GeS2 [I-42d] was studied in DFT (r2SCAN) (remark: signs depend on the cell's orientation), where its piezoelectric charge constant (d14) equals -0.1 pC/N and its piezoelectric charge constant (d36) equals 12.2 pC/N.